Calculated properties

- Ca2Co2Ge2N (space group C2/m): DFT-r2SCAN Ca 3d projected DOS at the Fermi level (states/eV per Ca atom) 0.21, Co 3d projected DOS at the Fermi level (states/eV per Co atom) 0.83, Ge 4s projected DOS at the Fermi level (states/eV per Ge atom) 0.022, Ge 4p projected DOS at the Fermi level (states/eV per Ge atom) 0.30, N 2p projected DOS at the Fermi level (states/eV per N atom) 0.27
- CaRh3GaGe (space group P-6m2): DFT-r2SCAN Im ε_inter at ħω = 3 eV 7.3, Im ε_inter at ħω = 5 eV 6.2
- CsMnFe2Br8 (space group Cm): r2SCAN+U+rVV10 VB effective density of states at 300 K 5.1e+20 per cm³, ΔE to next VB (same spin) 0.52 eV, depth of the opposite-spin valence-band top below the VBM 0.49 eV
- NH4CsI2 (space group I4_1/amd): r2SCAN+rVV10 formation energy -0.79 eV/atom